DFT results

[r2SCAN ΔSCF on HSE06 geometries] Si3N4/GaN (polar faces), Si atom (bonded to 1 H at 1.48 Å and 4 N at 1.79 to 2.08 Å; bonded to the added H; 1.3 Å into the amorphous Si3N4 from the interface at the N face (000-1) of GaN) at interstitial H (charge -1; 1.0 Å into the amorphous Si3N4 from the interface at the N face (000-1) of GaN) in a stack (remark: atoms' shifts narrowly missed their lab check; one small model of the interface; the frozen core made Si's shifts 12% too large in test molecules): Si 2p BE shift vs. the same atom without the defect = -1.23 eV
[HSE06 ΔSCF] Si3N4/Al0.25Ga0.75N (polar faces), Si atom (bonded to 4 N at 1.71 to 1.81 Å; 1.8 Å from the defect's centre; 4.3 Å into the amorphous Si3N4 from the interface at the N face (000-1) of Al0.25Ga0.75N) at an N dangling bond (backed by two Si) (charge +1; 3.4 Å into the amorphous Si3N4 from the interface at the N face (000-1) of Al0.25Ga0.75N) in a stack (remark: atoms' shifts narrowly missed their lab check; one small model of the interface; the defect has rebonded away from its first site; the frozen core made Si's shifts 12% too large in test molecules): Si 2p binding energy shift relative to the average inside the defect-free amorphous Si3N4 = 0.67 eV
[PBEsol ΔSCF on HSE06 geometries] m-HfO2(001) on a-SiO2, Si atom (bonded to 3 O at 1.61 to 1.67 Å and 1 Si at 2.38 Å; 1.4 Å from the defect's centre; 0.9 Å into the amorphous SiO2 from the interface) at an O vacancy (charge 0; 1.9 Å into the amorphous SiO2 from the interface) in a stack (remark: atoms' shifts narrowly missed their lab check; one small model of the interface; the frozen core made Si's shifts 12% too large in test molecules): Si 2p binding energy shift relative to the average inside the defect-free amorphous SiO2 = -1.34 eV, Si 2p initial-state shift with respect to the average binding energy in the interior of the amorphous SiO2 without the defect = -0.51 eV, Si 2p CLS, screening part (ref. mean line inside defect-free a-SiO2) = -0.83 eV
[PBEsol ΔSCF on HSE06 geometries] (001) silicon with a nitrided SiO2 dielectric, Si atom (bonded to 2 O at 1.62 to 1.66 Å and 2 Si at 2.34 Å; bonded to the added O; 1.3 Å into the Si from the interface) at a regular Si-Si bond with added O (charge 0; 1.1 Å into the Si from the interface) in a stack (remark: atoms' shifts narrowly missed their lab check; one small model of the interface; the frozen core made Si's shifts 12% too large in test molecules): Si 2p XPS chemical shift from the mean binding energy inside the defect-free silicon = 1.57 eV, initial-state contribution to the Si 2p core-level shift relative to the mean line position inside the defect-free Si = 0.91 eV, screening contribution to the Si 2p binding-energy shift with respect to the average inside the silicon without the defect = 0.66 eV
[r2SCAN ΔSCF on HSE06 geometries] SiO2 on GaN(1-100), Si atom (bonded to 3 O at 1.62 to 1.66 Å and 1 Si at 2.44 Å; 1.4 Å from the defect's centre; 5.7 Å into the amorphous SiO2 from the interface) at an O vacancy (charge 0; 5.5 Å into the amorphous SiO2 from the interface) in a stack (remark: atoms' shifts narrowly missed their lab check; one small model of the interface; the frozen core made Si's shifts 12% too large in test molecules): Si 2p BE shift vs. the same atom without the defect = -0.57 eV
[r2SCAN ΔSCF on HSE06 geometries] Si0.5Ge0.5(001)/SiO2 heterostructure with the Si0.5Ge0.5 epitaxially strained to Si, Si atom (bonded to 1 H at 1.48 Å, 2 O at 1.62 to 1.64 Å and 1 Si at 2.30 Å; bonded to the added H; at the interface) at interstitial H (charge -1; 1.0 Å into the amorphous SiO2 from the interface) in a stack (remark: atoms' shifts narrowly missed their lab check; one small model of the interface; the alloy is an ordered stand-in; includes a wider rearrangement of the stack; atoms move off their sites; the frozen core made Si's shifts 12% too large in test molecules): Si 2p BE shift vs. the same atom without the defect = -0.76 eV
[HSE06 ΔSCF] SiO2 on the (0001) and (000-1) surfaces of 4H-SiC, Si atom (bonded to 3 O at 1.64 Å and 1 Si at 2.41 Å; 1.4 Å from the defect's centre; 2.6 Å into the amorphous SiO2 from the interface at the Si face (0001) of 4H-SiC) at an O vacancy (charge +2; 2.7 Å into the amorphous SiO2 from the interface at the Si face (0001) of 4H-SiC) in a stack (remark: atoms' shifts narrowly missed their lab check; one small model of the interface; the frozen core made Si's shifts 12% too large in test molecules; not converged with the cell's size): Si 2p BE shift vs. the same atom without the defect = -0.20 eV
[r2SCAN ΔSCF on HSE06 geometries] pseudomorphic Si0.5Ge0.5/Si(001), Si atom (bonded to 2 Si at 2.36 Å and 1 Ge at 2.48 Å; 2.1 Å from the defect's centre; 6.0 Å into the Si0.5Ge0.5 from the interface) at a Ge vacancy (charge -2; 4.9 Å into the Si0.5Ge0.5 from the interface) in a stack (remark: atoms' shifts narrowly missed their lab check; one small model of the interface; the frozen core made Si's shifts 12% too large in test molecules): Si 2p BE shift vs. the same atom without the defect = -0.82 eV
[PBEsol ΔSCF on r2SCAN geometries] Si, Bi_Si-Se_Si, charge +1, atom: Si with 3 Si at 2.35 Å and 1 Se at 2.41 Å, 2.4 Å from the defect (remark: such values missed their lab check; one k-point can split like atoms by about 0.3 eV; the frozen core may make Si's shifts 10 to 20% too large): Si 2p core-level shift relative to the perfect crystal = 0.87 eV
[HSE06 ΔSCF] fully strained Si on Si0.75Ge0.25(001), Si atom (bonded to 4 Si at 2.36 to 2.37 Å; 4.1 Å from the defect's centre; 0.7 Å into the Si from the interface) at interstitial H (charge +1; 1.3 Å into the Si from the interface) in a stack (remark: atoms' shifts narrowly missed their lab check; one small model of the interface; the frozen core made Si's shifts 12% too large in test molecules; includes this model's interface dipole): Si 2p binding energy shift referenced to the average in the interior of defect-free Si0.75Ge0.25 = 0.31 eV
[HSE06 ΔSCF] SiO2 on Si3N4, Si atom (bonded to 1 O at 1.65 Å, 2 N at 1.72 to 1.73 Å and 1 Si at 2.30 Å; 1.4 Å from the defect's centre; 1.2 Å into the amorphous Si3N4 from the interface) at an O vacancy (charge 0; 0.2 Å into the amorphous SiO2 from the interface) in a stack (remark: atoms' shifts narrowly missed their lab check; one small model of the interface; the frozen core made Si's shifts 12% too large in test molecules): Si 2p BE shift vs. the same atom without the defect = -0.72 eV
[HSE06 ΔSCF] amorphous SiO2 on an amorphous InGaZnO4 substrate (structural model 2), Si atom (bonded to 4 O at 1.60 to 1.80 Å; 3.3 Å from the defect's centre; 1.6 Å into the amorphous SiO2 from the interface) at an O vacancy with added H (charge +3; 0.3 Å into the amorphous InGaZnO4 from the interface) in a stack (remark: atoms' shifts narrowly missed their lab check; one small model of the interface; includes a wider rearrangement of the stack; atoms move off their sites; the passivant doesn't stay bonded at the defect; the frozen core made Si's shifts 12% too large in test molecules): Si 2p binding energy shift relative to the average inside the defect-free amorphous SiO2 = 1.10 eV
[r2SCAN ΔSCF on HSE06 geometries] HfO2 on (001) silicon, Si atom (bonded to 4 Si at 2.34 to 2.62 Å; 0.6 Å from the defect's centre; 4.2 Å into the Si from the interface) at a Si vacancy (charge 0; 4.6 Å into the Si from the interface) in a stack (remark: atoms' shifts narrowly missed their lab check; one small model of the interface; atoms move off their sites; the defect has rebonded away from its first site; the frozen core made Si's shifts 12% too large in test molecules): Si 2p BE shift vs. the same atom without the defect = 0.51 eV
[PBEsol ΔSCF on HSE06 geometries] Si4O5N2 on (001) silicon, Si atom (bonded to 1 O at 1.63 Å, 2 N at 1.71 to 1.72 Å and 1 Si at 2.42 Å; 1.4 Å from the defect's centre; 1.0 Å into the amorphous Si4O5N2 from the interface) at an N vacancy (charge 0; spin moment 1 μB; 0.4 Å into the amorphous Si4O5N2 from the interface) in a stack (remark: atoms' shifts narrowly missed their lab check; one small model of the interface; the mean of any spin-split line; the frozen core made Si's shifts 12% too large in test molecules; includes this model's interface dipole): Si 2p XPS chemical shift from the mean binding energy inside the defect-free silicon = 1.88 eV
[r2SCAN ΔSCF] GaSb, Si_Sb-V_Sb, charge 0, atom: Si with 4 Ga at 2.39 to 2.45 Å, part of the defect (remark: such values missed their lab check; one k-point can split like atoms by about 0.3 eV; the frozen core may make Si's shifts 10 to 20% too large): Si 2p binding energy minus that of silicon substituting for antimony in charge state -1 = 0.29 eV, initial-state Si 2p binding-energy shift with respect to the Si_Sb defect with charge -1 = 0.29 eV, final-state contribution to the Si 2p core-level shift relative to Si on the Sb site in charge state -1 = 0.00 eV
[r2SCAN ΔSCF] ZrSiO4 (space group I41/amd), F on O's site next to La on Zr's site, charge 0, atom: Si with 3 O at 1.59 Å and 1 F at 1.65 Å, 1.7 Å from the defect (remark: such values missed their lab check; the frozen core may make Si's shifts 10 to 20% too large): Si 2p core-level shift relative to the perfect crystal = 0.94 eV, initial-state Si 2p binding-energy shift with respect to the pristine crystal = 0.80 eV, screening contribution to the Si 2p binding-energy shift with respect to the pristine crystal = 0.14 eV
[HSE06 ΔSCF] HfO2/SiO2 on strained Si0.75Ge0.25(001) with the in-plane lattice constant of Si, Si atom (bonded to 1 N at 1.84 Å, 2 Si at 2.38 to 2.49 Å and 1 Ge at 2.53 Å; bonded to the added N; 1.8 Å into the Si0.75Ge0.25 from the Si0.75Ge0.25/SiO2 interface at the channel's upper face) at N on Si's site with added H (charge 0; 3.2 Å into the Si0.75Ge0.25 from the Si0.75Ge0.25/SiO2 interface at the channel's upper face) in a stack (remark: atoms' shifts narrowly missed their lab check; one small model of the interface; the alloy is an ordered stand-in; the frozen core made Si's shifts 12% too large in test molecules): Si 2p BE shift vs. the same atom without the defect = 1.03 eV
[HSE06 ΔSCF on r2SCAN geometries] hexagonal BN, O_N-Si_B, at the measured lattice, charge 0, atom: Si with 2 N at 1.75 Å and 1 O at 1.91 Å, part of the defect (remark: such values missed their lab check; the frozen core may make Si's shifts 10 to 20% too large): Si 2p binding energy minus that of silicon substituting for boron in charge state +1 = -2.58 eV
[HSE06 ΔSCF on r2SCAN geometries] 4H-SiC, C_Si-F_C, 4H polytype, charge -1, on the C site with 4 Si at 1.88 to 1.90 Å and the Si site with 4 C at 1.89 to 1.90 Å, atom: Si with 1 F at 1.62 Å and 3 C at 1.83 to 1.86 Å, 1.6 Å from the defect (remark: such values missed their lab check; the frozen core may make Si's shifts 10 to 20% too large): ΔE_B(Si 2p) relative to the same site in the perfect lattice = 0.41 eV, Si 2p XPS chemical shift vs. the mean of all silicon sites in the defect-free crystal = 0.39 eV
[HSE06 ΔSCF] Al2O3 on (001) silicon, Si atom (bonded to 1 H at 1.59 Å and 3 Si at 2.33 to 2.35 Å; bonded to the added H; 7.0 Å into the Si from the interface) at interstitial H (charge +1; 7.8 Å into the Si from the interface) in a stack (remark: atoms' shifts narrowly missed their lab check; one small model of the interface; the frozen core made Si's shifts 12% too large in test molecules): Si 2p XPS chemical shift from the mean binding energy inside the defect-free silicon = 1.13 eV
[HSE06 ΔSCF] Si0.75Ge0.25(001)/SiO2 heterostructure with the Si0.75Ge0.25 epitaxially strained to Si, Si atom (bonded to 3 Si at 2.38 to 2.41 Å; 0.0 Å from the defect's centre; 0.5 Å into the Si0.75Ge0.25 from the interface) at a Si dangling bond (backed by three Si) (charge -1; 0.5 Å into the Si0.75Ge0.25 from the interface) in a stack (remark: atoms' shifts narrowly missed their lab check; one small model of the interface; the alloy is an ordered stand-in; the frozen core made Si's shifts 12% too large in test molecules): Si 2p BE shift vs. the same atom without the defect = -1.54 eV
[HSE06 ΔSCF on r2SCAN geometries] rhombohedral LaAlO3 (space group R-3c), Si on Al's site next to a vacancy of La, charge -2, atom: Si with 6 O at 1.79 to 1.85 Å, part of the defect (remark: such values missed their lab check; the frozen core may make Si's shifts 10 to 20% too large): Si 2p binding energy minus that of silicon substituting for aluminum in charge state +1 = -0.31 eV
[r2SCAN ΔSCF on HSE06 geometries] HfO2/SiO2 on Si(001), Si atom (bonded to 1 B at 2.05 Å and 3 Si at 2.38 to 2.39 Å; bonded to the added B; 1.7 Å into the Si from the Si/SiO2 interface at the channel's upper face) at a Si dangling bond (backed by two Si and one O) with B in place of the Si (charge 0; 1.0 Å into the Si from the Si/SiO2 interface at the channel's upper face) in a stack (remark: atoms' shifts narrowly missed their lab check; one small model of the interface; the frozen core made Si's shifts 12% too large in test molecules): Si 2p XPS chemical shift from the mean binding energy inside the defect-free silicon = -0.14 eV
[r2SCAN ΔSCF] HfZrO4 (space group Pc), Si on Hf's site next to Ta on Hf's site, polar orthorhombic phase, Hf and Zr in alternate (001) planes, charge +1, atom: Si with 4 O at 1.65 to 1.70 Å, part of the defect (remark: such values missed their lab check; the frozen core may make Si's shifts 10 to 20% too large): Si 2p binding energy minus that of silicon substituting for hafnium in charge state 0 = -0.05 eV, initial-state Si 2p binding-energy shift with respect to the Si_Hf defect with charge 0 = 0.04 eV, final-state contribution to the Si 2p core-level shift relative to Si on the Hf site in charge state 0 = -0.09 eV
[PBEsol ΔSCF on r2SCAN geometries] W(110)/a-SiO2/W(110) (+1.8 O/nm²), Si atom (bonded to 3 O at 1.65 to 1.70 Å and 2 W at 2.61 to 3.08 Å; 1.1 Å from the defect's centre; 2.4 Å into the amorphous SiO2 from the electrode's outer plane) at an O vacancy (1.7 Å into the amorphous SiO2 from the electrode's outer plane) in a stack (remark: atoms' shifts narrowly missed their lab check; one small model of the interface; the stack has a lower, rebuilt form; without the defect, a final state screened by an electron from the metal, up to 1 eV under the poorly screened one; the frozen core made Si's shifts 12% too large in test molecules): Si 2p BE shift vs. the same atom without the defect = -1.13 eV, initial-state Si 2p binding energy shift relative to the same atom in the defect-free structure = -0.26 eV, final-state (screening) contribution to the Si 2p binding energy shift relative to the same atom in the defect-free structure = -0.87 eV
[r2SCAN ΔSCF on HSE06 geometries] a-Hf0.5Zr0.5O2 on a-SiO2, Si atom (bonded to 3 O at 1.63 to 1.68 Å and 1 Si at 2.58 Å; 1.4 Å from the defect's centre; 2.0 Å into the amorphous SiO2 from the interface) at an O vacancy (charge 0; 3.1 Å into the amorphous SiO2 from the interface) in a stack (remark: atoms' shifts narrowly missed their lab check; one small model of the interface; the frozen core made Si's shifts 12% too large in test molecules): Si 2p binding energy shift relative to the average inside the defect-free amorphous SiO2 = -0.47 eV
[PBEsol ΔSCF on HSE06 geometries] film of Hf0.5Zr0.5O2 on SiO2-covered Si(001), Si atom (bonded to 4 O at 1.59 to 1.69 Å; 2.5 Å from the defect's centre; 0.9 Å into the amorphous SiO2 from the SiO2/Hf0.5Zr0.5O2 interface nearest the channel's lower face) at interstitial H (charge -1; 1.6 Å into the amorphous Hf0.5Zr0.5O2 from the SiO2/Hf0.5Zr0.5O2 interface nearest the channel's lower face) in a stack (remark: atoms' shifts narrowly missed their lab check; one small model of the interface; includes a wider rearrangement of the stack; the frozen core made Si's shifts 12% too large in test molecules): Si 2p BE shift vs. the same atom without the defect = -0.14 eV, initial-state Si 2p binding energy shift relative to the same atom in the defect-free structure = -0.09 eV, final-state (screening) contribution to the Si 2p binding energy shift relative to the same atom in the defect-free structure = -0.05 eV